## vacant O site near the interface of (001)-oriented monoclinic ZrO$_2$ on amorphous SiO$_2$, 4.6 Å into the amorphous SiO2 from interface 2, at a site bonded to 2 Si
DFT-r2SCAN results
remark: one site in one model; a metastable level in HSE06; not converged with the cell's size; the same calculation in HSE06 missed its lab check
(+2/+1) charge transition level above the VBM of monoclinic ZrO$_2$: 2.35 eV

## Al7 B1 N8 in Cm, Cd incorporated on the B sublattice ($\mathrm{Cd_{B}}$), an ordered alloy
DFT-HSE06 results
remark: a charge may not be stable; not checked against measurements
E$_{ZPL}$ (electron capture, initial charge 0): 4.38 eV
lattice reorganization energy λ (e⁻ capture, initial q = 0): 0.58 eV
average vibrational quantum for electron capture by a centre of charge 0: 80 meV
HR factor S, lower limit (e⁻ capture, charge state 0): 7.2
classical energy barrier to non-radiative electron capture by the defect in charge state 0: 6.20 eV
free-to-bound emission peak (radiative electron capture, initial q = 0): 3.80 eV